Simulation summary

| Crystal | Symmetry | Case | Method | Calculated band gap [eV] |
|---|---|---|---|---|
| CdCoO2 | P-4m2 | +1% uniaxial strain along [110] | PBEsol | 0.00 |
| Cu2InGaO4 (copper indium gallium oxide) | P2/m | -2% uniaxial strain along [100] | B3LYP | 2.61 |